Calculated properties

Compound; Space group; System; Method; Remark; Result
Au2AgSn; P4/mmm; neutral V_{Au}, 32-atom supercell, referenced to the pure elements; r2SCAN+rVV10; doubtful: it includes the strain energy of another functional's geometry; defect formation enthalpy ΔHf 0.66 eV
Ta4NbTe4; I4/m; -; HSE12s; doubtful: the cell and its end members may not have kept one structure; energy of mixing ΔE_mix (reference states: Nb5Te4 and Ta5Te4, both in space group I4/m) 22.05 meV atom⁻¹